PBEsol+U gives Ba2SnZrO6 in P4/mmm an electron effective mass of 0.31 m_e.